formula & space group & system & method & remark & result & experiment \\
\hline
SrPdF$_{6}$ & R$\bar{3}$ & - & GGA-PBEsol & doubtful & hole mass (harmonic mean over directions) 3.594 m_e & - \\
Zn$_{4}$O$_{3}$S & I$\bar{4}$2m & - & GGA-PBEsol & - & hole mass (harmonic mean over directions) 0.350 m_e & - \\
Al$_{4}$CO$_{4}$ & Cmc2$_{1}$ & +4.5% [010]/[100] shear strain & r²SCAN & doubtful & hole mass (harmonic mean over directions) 5.250 m_e & - \\
RbTl$_{2}$TaSe$_{4}$ & I$\bar{4}$2m & - & GAM & - & hole mass (harmonic mean over directions) 1.214 m_e; elastic constant C11 38.41 GPa; elastic constant C12 6.22 GPa; elastic constant C13 7.06 GPa; elastic constant C33 25.20 GPa & - \\
C$_{14}$H$_{4}$O$_{12}$ & P$\bar{1}$ & - & rVV10 & - & hole mass (harmonic mean over directions) 1.921 m_e & - \\
zincblende CdSe & F$\bar{4}$3m & - & AM05 & - & hole mass (harmonic mean over directions) 0.150 m_e & CdSe (P63mc): hole mass 0.6 m_e \\
AgAlS$_{2}$ & P4$_{2}$/m & - & WC & doubtful: it relaxed to a cell whose proportions differ from the given one's by over 8% & hole mass (harmonic mean over directions) 0.700 m_e; shear modulus (Hill average) 6.43 GPa; Young's modulus (Hill average) 17.29 GPa; elastic constant C11 27.01 GPa; elastic constant C12 11.69 GPa & - \\
MgZnSn2P4O16 & C2/m & +3% biaxial strain in the (001) plane, other dimensions held & r²SCAN & - & hole mass (harmonic mean over directions) 2.330 m_e; energy relative to the unstrained cell 18.03 meV/atom; mean in-plane stress, positive in tension 8.432 GPa & - \\